Computed values

Compound; Symmetry; Case; Method; Remark; Result; experiment
Sc4Ru2ZnGa; #123; (100) slab; r²SCAN; -; adsorption energy of intact CH4 (r²SCAN) -0.14 eV; -
Pd2PtSi; Pnma; -; r²SCAN; -; "volumetric mass density 12.40 g/cm^3; formation energy with respect to competing phases 9 meV per atom; cohesion energy 5.24 eV atom⁻¹; total DOS at the Fermi energy 0.22 per eV per atom"; -
Zn6Ti13O32; #10; -; HSE06; -; magnetic moment 0.00 μ_B/atom; -
Cd2Al3S6; #217; -; r2SCAN+rVV10; -; calculated minimum direct energy gap 1.76 eV; -
Zn2AlVN4; #7; -; r²SCAN; -; E_f -0.86 eV atom⁻¹; -
Al2TaV3O13; #12; -; r²SCAN; -; bulk modulus 128 GPa; -
La8Ti7TcSb8O48; #149; -; r2SCANh; the magnetic order is undecided; "maximum on-site magnetic moment 1.75 μ_B; magnetic polarization J 0.04 T"; -
Pr2CuO4; Cmce; -; r²SCAN; -; "elongation of the Wulff shape 1.17; ECS flatness 1.11; Wulff-shape surface energy Σγ_hkl A_hkl/ΣA_hkl 1.16 J/m^2; formation energy of a 5 nm nanoparticle -2.625 eV atom⁻¹"; -
Mg2CdS3; #139; -; r²SCAN; -; E_f -1.34 eV atom⁻¹; -
Zr5Bi3; #193; (10-12) slab; r2SCAN+rVV10; -; γ_surf 1.14 J/m^2; -
BaAgTeF; #166; -; r2SCAN+rVV10; -; volume 26.6 Å³/atom; -
InSbF6; #148; -; r2SCAN+rVV10; -; volume 15.2 Å³/atom; -
IrOsSbTeSeS; #4; (001) slab; r2SCAN+rVV10; -; γ_surf 1.21 J/m^2; -
PdAsTe; #198; -; r²SCAN; -; E_f -0.31 eV atom⁻¹; -
V4Mo2C5; #12; -; r²SCAN; -; "G 166 GPa; elastic modulus 403 GPa"; -
TaGe2; I4/mmm; -; r²SCAN; -; "volumetric mass density 11.22 g/cm^3; cohesion energy 5.38 eV atom⁻¹; total DOS at the Fermi energy 0.252 per eV per atom"; TaGe2 (CrSi2 type, P6222): density = 11.392 g/cm³ (X-ray density)